A Ga atom (bonded to 4 O; 3.61 Å from the defect) (the lower in coupling of 2 such) at an O vacancy holding two H (charge +2; as one H on metal and a hydroxyl; the missing O was bonded to 4 In; nearest metals In at 2.1 Å, In at 2.2 Å, In at 2.5 Å, In at 2.6 Å and Ga at 3.6 Å) in amorphous InGaO_x (In/Ga = 2/1) was studied in LAK on r2SCAN geometries (remark: such values missed their lab check; a learned potential made the glass), where its ⁷¹Ga C_Q equals 22.2 MHz.
Within GGA-PBEsol, the band of the O-H stretch of weakly hydrogen-bonded OH bonded to Al (one mode per cell) at the reacting site after the step O-H* + HfCl4 → O-HfCl3* + HCl on OH/H-terminated AlN(10-10) (one OH on each surface Al, one H on each surface N) (0.9 nm² supercell) (remark: not checked against measurements; the product may have lower forms; rough, from few k-points) is found to have an IR band intensity per simulation cell (sum over both field directions parallel to the surface) of 86 km/mol.
an atomic N overlayer on Al/Cu-terminated η2-CuAl(001) (b < c < a setting) (1.23 nm² surface supercell) was studied in optB88-vdW//rev-vdW-DF2 (remark: not checked against measurements; the surface itself rearranges; lies above a mixture of thinner and denser layers in rev-vdW-DF2), where its E_f per adsorbate at 2.4 nm⁻² (average, referenced to N2(g)) equals -0.72 eV, its E_f per adsorbate at 4.1 nm⁻² (average, referenced to N2(g)) equals -0.81 eV and its E_f per adsorbate at 6.5 nm⁻² (average, referenced to N2(g)) equals -0.91 eV.
A Ga atom (neighbours O at 1.84, 1.85 and 1.89 Å; H at 1.53 Å; nearest metal In at 3.00 Å; 1.53 Å from the defect) at interstitial H (charge -1; as H on metal; nearest metals Ga at 1.5 Å, In at 2.3 Å, Ga at 3.4 Å, Ga at 3.7 Å and Zn at 3.8 Å) in non-crystalline In–Ga–Zn oxide with [In]:[Ga]:[Zn] = 3:2:1 was studied in HSE06 ΔSCF on r2SCAN geometries (remark: not checked against measurements; a learned potential made the glass; usually not the lowest form at this charge; includes a lasting rearrangement of the glass; without the cell's charged background, about 0.2 eV higher per unit of positive charge), where its XPS chemical shift ΔE_b of the Ga 2p level relative to its mean in the defect-free film equals 0.06 eV.
A nearest-neighbor Ge(Si)–C(Si) pair in β-Si3N4 in P63/m (charge +1, spin 1/2, about C1 symmetry, nucleus: N with 2 Si at 1.72 to 1.73 Å, with the most spin) was studied in PBEsol on HSE06 geometries, where its isotropic hyperfine parameter A_iso of ¹⁴N equals 17.2 MHz, its nitrogen-14 anisotropic hyperfine parameter (A∥ − a)/2 equals 30.9 MHz, its C_Q(¹⁴N) equals 4.06 MHz and its Voronoi atomic spin population ρ equals 0.651 electrons.
the reaction Ir(MeCp)(cod)* + O* → Ir(cyclo[CCH2CH2CHCHCH2CH2CH])(MeCp)* + OH* on Ir(211) precovered with 7.7 O per nm² (1.82 nm² cell, cod: 1,5-cyclooctadiene) was studied in harmonic transition-state theory on rev-vdW-DF2 (remark: this method missed its lab check on clean surfaces' barriers; an adsorbed state may be short-lived; may be too fast, as any rise to the separated fragments isn't counted), where its common logarithm of the rate constant of the forward reaction in s⁻¹ per site, at 200 °C and unit coverages equals -0.7, its common logarithm of the rate constant of the forward reaction in s⁻¹ per site, at 300 °C and unit coverages equals 1.7 and its common logarithm of the rate constant of the forward reaction in s⁻¹ per site, at 400 °C and unit coverages equals 3.4.
C on Si's site near Si on Hf's site in Hf2Si in I4/mcm was studied in RPBE + defect scattering theory (remark: not checked against measurements), where its direction-averaged residual resistivity per atomic percent in the dilute limit equals 43.2 μΩ cm per at.%.
Within PBEsol ΔSCF on r2SCAN+rVV10 geometries, a C atom (in a molecule with no bond to the surface; bonded to 3 H and Al; one of 3 alike) of intact adsorbed Al2Me6 on hydroxylated α-Al2O3(0001), with 15.3 bridging OH per nm² (coverage 0.73 per nm²) (remark: not checked against measurements; partly dissociated, with a bond stretched by over 18%) is found to have a core-level C 1s binding-energy shift (relative to C bonded to 3 H and Al in gaseous Al2Me6) of -1.80 eV.
Within harmonic transition-state theory on optB88-vdW//rev-vdW-DF2, the reaction Ni(tmeda)Cl2* + SiH3* → Ni(tmeda)Cl* + SiH3Cl* on Ni/Si-terminated NiSi(010) (axes b < a < c) (tmeda: tetramethylethylenediamine) (remark: the same calculation in rev-vdW-DF2 missed its lab check on barriers; the path may rise further; only an estimate, as no saddle converged) is found to have a log10(k_rev/s⁻¹) at 300 °C, per site at unit coverages of 8.0.
An In atom (neighbours O at 2.06, 2.12, 2.15 and 2.16 Å; nearest metal Zn at 2.82 Å; 2.1 Å from the defect) at an O vacancy with one H 3.0 Å away (charge 0; as H on metal; the missing O was bonded to 1 In, 1 Ga and 1 Zn; the metals nearest to the vacant site are Zn at 1.7 Å, In at 2.1 Å, Ga at 2.5 Å, Zn at 3.2 Å and Zn at 3.5 Å) in amorphous InGaZnO4 (cooled at 270 K/ps) was studied in LAK on r2SCAN geometries (remark: not checked against measurements; a learned potential made the glass; the isotropic part lacks core polarization; this form is never the stable one in HSE06), where its ¹¹⁵In Fermi contact hyperfine coupling equals 999 MHz, its principal ¹¹⁵In hyperfine coupling constant of least magnitude equals 930 MHz, its principal value of A(¹¹⁵In) with the second-largest magnitude equals 943 MHz and its A_max(¹¹⁵In) (hyperfine principal value of largest magnitude) equals 1124 MHz.
Within HSE06+rVV10 on r2SCAN+rVV10 geometries, one Zr atom on free-standing monolayer 1T-PtSe2 with two Se vacancies, one in each face and as close as they can be (remark: not checked against measurements; may not be converged; assumes that the spin changes freely; leaving the opening costs more; at its deepest site the atom has taken the place of one Pt, which it pushed off; a lower state that displaces an atom of the sheet isn't counted) is found to have a through-sheet diffusion barrier from the deepest site of 1.13 eV.
Within rev-vdW-DF2 on r2SCAN+rVV10 geometries, the reaction Ta-O + HBr → Ta-Br + H-O of one molecule with one Ta-O bond in amorphous Ta2O5 (at the bond with the lowest transition state found) (remark: barely checked against measurements; a learned potential made the glass; probably about 0.2 eV too low, to judge by coupled cluster on molecules; the search is unsure in glasses with a metal; the molecule may have easier ways to react; the attacked bond doesn't fully break) is found to have a barrier height from the molecule's lowest-energy configuration adjacent to the bond of 0.23 eV.